Calculated properties

At the HISS level, a regular near-interface Ge–Ge bond in GeO2/Ge(001) model 2 (0.3 Å into the Ge from interface 1, at a site bonded to 3 Ge + 1 O, Fermi level at the VBM of Ge) (remark: one site in one model; not checked against measurements) shows a formation energy of the +2 charge state from the as-built neutral site of 1.80 eV and a formation energy of the 0 charge state from the as-built neutral site of 0.00 eV. At the PBEsol on HSE06 geometries level, a fluorine-for-oxygen substitution next to an yttrium-for-hafnium substitution (F_{O}–Y_{Hf}) in HfZrO4 [Pc, #7] (polar orthorhombic phase, Hf and Zr in alternate (001) planes, charge -1, spin 1/2, on the O site with 1 Hf and 2 Zr at a mean 2.11 Å, about C1 symmetry, nucleus: Zr with 7 O at 2.07 to 2.21 Å, 3.31 Å from the atom with the most spin) (remark: hardly checked against measurements for such a metal; this charge is never the stable one; much of the isotropic part may be the PAW potential's error; the isotropic part is numerically unsure by about 3 MHz; the orbital term is left out, and may be large; the isotropic part lacks core polarization) shows an isotropic component of the ⁹¹Zr hyperfine tensor of 16.7 MHz. According to PBE0-D3(BJ) on r2SCAN+rVV10 geometries, the reaction In-O + NH3 → In-NH2 + H-O of one molecule with one In-O bond in amorphous In2O3 network (at one 2.15 Å In–O bond chosen for a low-energy product, with the attacked In bonded to 6 O and the leaving O bonded to 4 In at 95°, 103° and 124° to the bond) (remark: barely checked against measurements; a learned potential made the glass; other bonds change too; probably about 0.2 eV too low, to judge by coupled cluster on molecules; the search is unsure in glasses with a metal; leaves out any barrier to the bond's final parting) has a TS energy (relative to the isolated molecule and bare glass) of 1.50 eV and an E_act with respect to the molecule's most favorable state next to the bond of 0.83 eV. According to rev-vdW-DF2, CH(ads) → C(ads) + H(ads) on CoAl(110) with Al/Co termination (remark: not checked against measurements) has a ΔE of reaction with adsorbates at infinite separation of -0.14 eV. At the hybrid DFT (HSE06) level, interstitial cobalt (Co_{i}) in rhombohedral LaAlO3 [R-3c, #167] (remark: a lower state may be missing; this method missed its lab check on levels) shows a PL band width W(300 K) for electron capture by the +2 state of 0.70 eV. At the ωB97M-V//ωB97X-D3(BJ) level, gaseous Zn(dmp)2 (name: bis(3-dimethylaminopropyl)zinc) shows a C 2p character of the orbital vacated on vertical ionization of 79 %, a H 1s character of the orbital vacated on vertical ionization of 8 %, a C 2s character of the orbital vacated on vertical ionization of 7 %, a proportion of the orbital losing an electron on vertical ionization that is not described by the free atoms' occupied shells of 4 % and a r_rms of the orbital vacated on vertical ionisation of 2.2 Å. According to rev-vdW-DF2, the band of the antisymmetric N-C stretch of CH3 bonded to N (mixed with the rock of CH3 bonded to N; the lower in wavenumber of 2 such; 3 modes per cell) at the reacting site after the step Hf(NMe2)4 → Hf(NMe2)3* + NMe2* on uncovered GaN(10-10) (1.0 nm² per periodic cell) (remark: the product may have lower forms) has an intensity-weighted mean harmonic frequency of 1025 1/cm. According to rev-vdW-DF2, the reaction Ni(acac)2* → Ni(CH3C(O)CHC(CH2)O)(acac)* + H* on Ni/Si-terminated NiSi(111) precovered with 7.8 Ni per nm² (1.54 nm² cell, acac: acetylacetonate) has a stretched C-H bond length in the TS geometry (bond breaking) of 1.60 Å, a magnitude of the imaginary frequency at the transition state in the rigid-slab approximation of 1065 1/cm, a net QTAIM charge on the adsorbate in the transition state of -0.50 e and a zero-point energy correction to the forward activation energy of -0.16 eV. At the hybrid DFT (HSE06) level, an iridium-for-indium substitution (Ir_{In}) in InAl7N8 [Cm, #8] (atomically ordered alloy) shows a nearest-neighbour Ir–N distance, charge state +2 of 1.90 Å, a displacement of Ir from the lattice site in charge state +2 of 0.12 Å, a nearest-neighbour Ir–N distance, charge state +1 of 1.95 Å, a displacement of Ir from the lattice site in charge state +1 of 0.17 Å, a nearest-neighbour Ir–N distance, charge state 0 of 2.00 Å and a displacement of Ir from the lattice site in charge state 0 of 0.10 Å. At the DFT (r2SCAN) level, InAlP2 (P-4m2) doped with cadmium to 3.4×10²⁰ cm⁻³ (3.12% of the indium sites) (ordered alloy, periodically repeated neutral dopants, lattice constants fixed at the undoped r2SCAN values, no SOC) (remark: not checked against measurements) shows a penetration of the Fermi level into the valence band of the impurity-free host with as many holes in a uniform negative background of 0.151 eV. According to transition-state theory on r2SCAN+rVV10, the reaction B-N + H2S → B-SH + H-N of one molecule with one B-N bond in sp²-bonded a-BN (single 1.41 Å bond picked for low TS energy, attacked B 3-fold coordinated by N, leaving N 3-fold coordinated by B with its other bonds at 112° and 123° to this one) (remark: not checked against measurements; the glass is a bond-switching model; other bonds change too; the highest of 2 saddles; rough, as the saddle's unstable mode wasn't resolved; the attacked bond doesn't fully break; no tunnelling or back reaction) has a decadic logarithm of the kinetic prefactor in s⁻¹ with the zero-point vibrational term at 25 °C of 9.7, a log₁₀ k (k in s⁻¹, from the reactant complex, 400 °C) of 4.7, a log10 per-bond rate (s⁻¹, equilibrated with 1 bar of gas, 400 °C) of 0.8, a decadic logarithm of the kinetic prefactor in s⁻¹ with the zero-point vibrational term at 400 °C of 10.3, a log₁₀ k (k in s⁻¹, from the reactant complex, 900 °C) of 7.3 and a log10 per-bond rate (s⁻¹, equilibrated with 1 bar of gas, 900 °C) of 2.3. According to r2SCAN+rVV10, the etch step (*O)3Si(OSi(CH3)3) + HF(g) + H2O(g) → (*O)2SiF(OSi(CH3)3) + *OH + H2O(g) (HF breaking the Si-O back bond, with H2O as the proton's relay) on silylated a-SiO2 (OSiMe3: 2.1 nm⁻², OH: 2.1 nm⁻²) (scission of the 1.61 Å bond at the Si with starting Si-O bonds of 1.59, 1.61, 1.65 and 1.65 Å, in-plane cell area 1.45 nm²) (remark: one patch of a glass that a learned potential made; one site of one small amorphous model; the saddle covers only part of the step) has a change in surface-normal dipole per cell at the TS vs. the pre-reaction surface (outward positive) of 0.39 e Å. According to HSE06-D3(BJ)//r2SCAN+rVV10, the reaction C2H5* + H* → C2H6(g) (recombinative desorption) at two top atoms that face each other across a trough (In-C2H5 and P-H) on otherwise clean InP(110) (1.47 nm² cell) (remark: r2SCAN+rVV10 missed its lab check on barriers) has a forward activation energy of 1.07 eV and an Eb,rev referenced to the adsorbed products of 1.83 eV. According to DFT (r2SCAN), an O atom (bonded to 3 Ga; 2.85 Å from the defect) at interstitial H (charge -1; as a hydroxyl; nearest metals Ga at 2.4 Å, Ga at 2.6 Å, Ga at 2.6 Å, Ga at 2.7 Å and Ga at 2.8 Å) in amorphous form of Ga2O3 (remark: such values missed their lab check; a learned potential made the glass; metals trap two of the electrons; includes a lasting rearrangement of the glass) has a ¹⁷O quadrupolar coupling constant C_Q of 5.05 MHz and an asymmetry parameter of the nuclear quadrupole interaction of 0.70. According to DFT (r2SCAN), a Ga atom (bonded to 4 O at 1.84 to 1.90 Å) in amorphous In-Ga-Zn-O (In:Ga:Zn = 1:4:1) (defect-free, melt-quenched sample 3) (remark: such values missed their lab check; a learned potential made the glass) has a C_Q (e²qQ/h) of ⁷¹Ga of 16.0 MHz and an asymmetry parameter of the nuclear quadrupole interaction of 0.52. At the r2SCAN+rVV10 level, an isolated molybdenum adatom on the (111) surface of aluminum subjected to 1.5% tensile biaxial strain (remark: functionals disagree on its spin) shows a dTS(ad–Al), shortest, lowest-barrier hop of 2.58 Å, a height above the topmost atom of the clean surface at the saddle point of the lowest-barrier hop of 1.95 Å, a q_Bader(TS), lowest-barrier hop of -1.01 e and an absolute Hirshfeld spin moment of the adatom at the saddle point of the easiest hop of 3.43 μB. At the r2SCAN-D4//ωB97X-D3(BJ) level, the gas-phase silylation Cu(iPr-amd) + SiH2Cl2 → Cu(SiHCl2) + HiPr-amd (HiPr-amd: N,N'-diisopropylacetamidine, iPr-amd: N,N'-diisopropylacetamidinate) (remark: not checked against measurements; the saddle lies below the separated products) shows a Δ‡H at 298 K (singlet PES, referenced to separated reactants) of -62.7 kJ/mol. At the RPBE ΔSCF on r2SCAN+rVV10 geometries level, an O atom (bonded to C; O-C 1.14 Å; one of 3 alike) of intact adsorbed Mo(CO)6 on clean Pt(111) surface (areal coverage of 0.94 per square nanometer) (remark: its lab check passed, but had no case like this; at best metastable, as a reacted form is lower; a charge-transfer final state, so the main line may lie higher) shows an EB(O 1s) (EF = 0, calibrated to one experimental line) of 532.30 eV. At the PBE0-D3(BJ)/SMD//B3LYP-D4 with no outer waters and a literature proton hydration energy level, the proton dissociation step [Sc(NO3)(H2O)5]^2+ <=> [Sc(NO3)(OH)(H2O)4]^+ + H^+ in water (ligand, in any protonation state: nitrate) (remark: the same calculation in ωB97M-V/SMD missed its lab check; the method's mean absolute error on like measurements is 4.1 log units) shows a pKa (25 °C) of 1.9. At the r2SCAN-D4//ωB97X-D3(BJ) level, the reactant complex of the gas-phase protolysis RhCl2F + HF → RhClF2 + HCl (triplet) (remark: not checked against measurements) shows a H − H(separated reactants) at 298 K of -48.4 kJ/mol. According to optB88-vdW//rev-vdW-DF2, Rh(acac)(CO)2(a) → Rh(CH3C(O)CHC(CH2)O)(CO)2(a) + H(a) over Rh(211) with 7.9 nm⁻² of preadsorbed O (1.78 nm² cell, acac: acetylacetonate) (remark: the same calculation in rev-vdW-DF2 missed its lab check on clean surfaces' barriers; the layer rearranges into a higher form than its reference, and a lower one may exist) has a transition-state energy relative to the gas-phase reactant of -0.63 eV. At the harmonic transition-state theory on r2SCAN+rVV10//rev-vdW-DF2 level, the reaction NiCp2* + O* → Ni(cyclo[CCHCHCHCH])(Cp)* + OH* on Ni(111) (remark: the same calculation in rev-vdW-DF2 missed its lab check on barriers; an adsorbate's ring lies on the surface, and has nearly left its metal) shows a lg(k_rev/s⁻¹) at 300 °C, site-normalised, unit coverages of -11.6. At the RPBE//rev-vdW-DF2 level, C2H5* → CH3* + CH2* on Al-terminated NiAl(100) shows a forward barrier Ea,fwd, referenced to the adsorbed reactant of 1.86 eV. At the HSE06 on r2SCAN geometries level, an O atom (bonded to 2 In and 1 Ga; 3.74 Å from the defect) at an O vacancy holding one H (charge +1; as H on metal; the missing O was bonded to 2 In and 2 Ga; nearest metals Ga at 1.9 Å, In at 2.3 Å, Ga at 2.4 Å, In at 2.5 Å and Ga at 3.4 Å) in a-InGaO (In:Ga = 3:1) (remark: such values missed their lab check; a learned potential made the glass; the structure isn't a minimum in HSE06; includes a lasting rearrangement of the glass) shows a ¹⁷O quadrupolar coupling constant C_Q of 5.70 MHz.